First-principles data

low-density amorphous InGaZnO<sub>4</sub> (5.53 g/cm³), Zn atom (bonded to 5 O; 3.59 Å from the defect) at interstitial H (charge -1; as a hydroxyl; nearest metals In at 2.5 Å, Ga at 2.5 Å, Ga at 2.6 Å, Zn at 2.6 Å and In at 3.1 Å) by LAK on r2SCAN geometries (remark: such values missed their lab check; a learned potential made the glass; metals trap two of the electrons, and in HSE06 such forms are almost never as stable as charge +1; includes a lasting rearrangement of the glass) -> electric quadrupole interaction constant C_Q(⁶⁷Zn) -24.5 MHz